Crystal, Theory, Mean net atomic charge of Y from Bader analysis [e], Mean net atomic charge of Sb from Bader analysis [e]
rocksalt yttrium antimonide, r²SCAN+rVV10, 1.74, -1.74